Computed values

Crystal	Symmetry	Case	Theory	Remark	Result
hexagonal AlB5N6	P-62m	uniaxially strained by -1.5% along [1-100]	LDA	-	atomic volume 9.2 Å^3/atom
orthorhombic TaSnS2Te2	Imm2	-	SevenNet-l3i5 (machine-learned potential)	doubtful: it relaxed to a cell whose proportions differ from the given one's by over 8%	arithmetic mean of the Voigt and Reuss shear moduli 2.63 GPa; aggregate Young's modulus Y (VRH) 7.11 GPa; ν_VRH 0.350; longitudinal wave velocity of the polycrystalline aggregate 1.501 km s⁻¹; polycrystalline shear wave velocity 0.721 km s⁻¹; Debye temperature Θ_D from the average sound velocity 74.61 K
orthorhombic CoPt3Cu3	Imm2	+1.5% equibiaxial strain in (001)	SevenNet-l3i5 (machine-learned potential)	-	atomic volume 13.7 Å^3/atom
trigonal GaAl2N3	P3m1	(10-10) biaxial strain, ε_∥ = +1.5%, ε_⊥ = 0	PBEsol	-	mean distance to the closest neighbouring atom 1.918 angstrom; shortest bond length from N to its first coordination sphere 1.910 angstrom; maximum distance from N to its first-shell neighbors 1.980 angstrom
AlN	F-43m	at 3 GPa	optB88-vdW	-	direction-averaged hole mass m_h (harmonic mean) 1.080 m_e
cubic Y2CdSe4	Fd-3m	at p = 1.5 GPa	LDA	-	direction-averaged hole mass m_h (harmonic mean) 0.284 m_e
GeC	-	two-dimensional structure, uniaxial strain of -0.8% parallel to the shortest primitive vector	MS2	-	EA 2.61 eV
trigonal Ga2AlBAs4	P3m1	uniaxially strained by -4.5% along [1-100]	PBEsol	without LO-TO splitting	maximum zone-center phonon frequency (no LO-TO splitting) 600 cm^-1
Mg2Cd2I5Cl3	-	two-dimensional structure, in-plane strain: +2%, biaxial	MACE-MPA-0 (machine-learned potential)	-	strain energy E_s 3.874 meV per atom; average in-plane stress (tensile positive) 0.600 N/m
trigonal Na2InClBr2	P3m1	-	PET-MAD-S 1.6 (machine-learned potential)	-	elastic stiffness constant C44 14.88 GPa; ν_VRH 0.291; longitudinal wave velocity of the polycrystalline aggregate 3.197 km s⁻¹; polycrystalline shear wave velocity 1.736 km s⁻¹; Debye temperature Θ_D from the average sound velocity 189.8 K
tetragonal SrLaCuO4	I4mm	-	MACE-MPA-0 (machine-learned potential)	-	heat of formation -2.39 eV per atom
trigonal Ni2Co5Pt3	P3m1	-	PBEsol	-	total magnetic moment per atom 1.06 Bohr magnetons per atom
orthorhombic PbSnSe2	Pmm2	-	r²SCAN	without LO-TO splitting	maximum zone-center phonon frequency (no LO-TO splitting) 104 cm^-1
trigonal ScGe2GaTe5	P3m1	same cell size and shape as ScGe2SbTe5	rev-vdW-DF2	-	mean distance to the closest neighbouring atom 2.882 angstrom; average of the 6 shortest interatomic distances from the Ga site 3.004 angstrom
LiCaSn	P-6m2	-	PET-OMat-S (machine-learned potential)	-	heat of formation -0.56 eV per atom
tetragonal GeZrO3	I4/m	-	r2SCAN+rVV10	-	heat of formation -2.55 eV per atom